Computed values

DFT (r2SCAN) predicts that CaAlO(BO₃) (Ccc2) has an elastic constant (C44) of 14.1 GPa, an elastic constant (C55) of 43.0 GPa and an elastic constant (C66) of 31.0 GPa.
DFT (r2SCAN) predicts that Zr₂TiO₆ (P4₂/mnm) has a strongest Raman line of 591 cm-1, a strongest Raman line percent of area of 36, a strongest Raman line efficiency of 440 ×10⁻⁹ per cm per sr, a total Raman efficiency of 1200 ×10⁻⁹ per cm per sr and a mean electronic permittivity of 5.34.
HSE06 with spin–orbit coupling gives valence-band holes in KZnAs (P6₃/mmc) a Seebeck coefficient at 300 K (doping 1e+18 per cm³) of 375 μV/K, a Seebeck coefficient at 300 K (doping 1e+19 per cm³) of 194 μV/K, a Seebeck coefficient at 300 K (doping 1e+20 per cm³) of 86 μV/K and a Seebeck coefficient at 300 K (doping 1e+21 per cm³) of 41 μV/K.
r2SCAN and r2SCAN+rVV10 gives LiY(BH₄)₄ (P-42m) an electronic permittivity of 2.52, an ionic permittivity of 1.50, a refractive index of 1.59, a birefringence of 0.073, a reflectance below the gap of 0.052 and an electronic polarisability of 16.7 Å³ per formula unit.
r2SCAN+U gives ZnScCrO₄ (Imma) (600 K) a lattice thermal conductivity of 11 W/(m K), an isotopically pure lattice thermal conductivity of 11 W/(m K), a lattice thermal conductivity in 100 nm grains of 6.2 W/(m K), a lattice thermal diffusivity of 3.0 mm²/s, an isochoric heat capacity of 3.46 MJ/(m³ K) and a heat capacity weighted anharmonic linewidth percent of frequency of 2.4.
r2SCAN+rVV10 and r2SCAN gives Sc₂GeSe₄ (Fd-3m) a strongest infrared line of 204 cm-1, a strongest infrared line's intensity of 2451 km/mol, a total infrared intensity of 3843 km/mol and a highest polar longitudinal frequency of 284 cm-1.
r2SCAN with spin–orbit coupling gives NaBa4CuO4(CO3)2 (I-42m) a undoped conductivity over relaxation time (a, 900 K) of 0.0011 ×10¹⁸ per Ω m s and a undoped conductivity over relaxation time (c, 900 K) of 5.7e-07 ×10¹⁸ per Ω m s.
r2SCAN with spin–orbit coupling predicts that valence-band holes in CaAgInF₆ (P4₂nm) (remark: The holes are so heavy that they may hop rather than move in bands, which the calculation assumes) has a Seebeck coefficient at 300 K (doping 1e+18 per cm³) of 811 μV/K, a Seebeck coefficient at 300 K (doping 1e+19 per cm³) of 612 μV/K, a Seebeck coefficient at 300 K (doping 1e+20 per cm³) of 413 μV/K and a Seebeck coefficient at 300 K (doping 1e+21 per cm³) of 210 μV/K.